Calculated properties

Task: estimate the transition-state theory with Eckart tunneling on r2SCAN-D4//ωB97X-D3(BJ) result for the gas-phase reaction MoH2Cp2 + Si(OH)(NH2)3 → MoH(OSi(NH2)3)Cp2 + H2 (second reactant: a molecular model of a silanol on nitride; surface modeled: silicon nitride) (remark: not checked against measurements).
Answer: log10 k_HPL at 100 °C (k in cm³/molecule/s) -41.4, log10 k_HPL at 200 °C (k in cm³/molecule/s) -35.9, log10 k_HPL at 300 °C (k in cm³/molecule/s) -32.4 and log10 k_HPL at 400 °C (k in cm³/molecule/s) -29.8